Computed values

Mg2ZnO3 (space group I4/mmm) / GGA-PBEsol / average volume per atom: 9.5 Å3/atom
tetragonal intermetallic Cr8Ru (space group I4/mmm), -3% isotropic strain within the (001) plane / MACE-MPA-0 (machine-learned potential) / E_strain: 29.14 meV per atom / average in-plane stress (tensile positive): -12.77 GPa
tetragonal CsRbIrCl4Br2 (space group I-4m2) / AM05 / DOS spin polarization near E_F: -63.52 % / largest on-site spin moment: 0.575 μB
tetragonal MnFeHfSi2 (manganese iron hafnium silicide) (space group I-4m2) / LDA / bulk modulus B_0: 205 GPa
rhombohedral Mg2GaBiO6 (magnesium gallium bismuth oxide) (space group R3) / r²SCAN / wavenumber of the lowest-lying optical phonon at the Brillouin zone centre (negative if imaginary): 179.0 1/cm
tetragonal Ca4ZnO5 (calcium zinc oxide) (space group I4) / r²SCAN / E_f: -2.87 eV/atom
orthorhombic intermetallic CoPt3 (space group Pmmn) / SevenNet-l3i5 (machine-learned potential) (remark: without LO-TO splitting) / highest Γ-point phonon frequency: 192 1/cm
rhombohedral HfOI2 (space group R3m), P = 0.5 GPa / HSE06+D3 / calculated band-gap energy: 1.83 eV
trigonal Pb3Mg3SSe5 (space group P3m1) / HSE / calculated lowest direct bandgap: 1.405 eV
tetragonal Rb5AgO2Te (space group P4/mmm) / MACE-MPA-0 (machine-learned potential) / average volume per atom: 34.8 Å3/atom
orthorhombic intermetallic Ni2CuSn (space group Ama2), P = 4 GPa / HSE / calculated band-gap energy: 0.00 eV
trigonal LaGaN2 (lanthanum gallium nitride) (space group P3121), uniaxially strained by -3.6% along [0001], zero transverse strain / GGA-PBEsol / E_strain: 13.87 meV per atom / uniaxial tensile stress (negative in compression): -8.385 GPa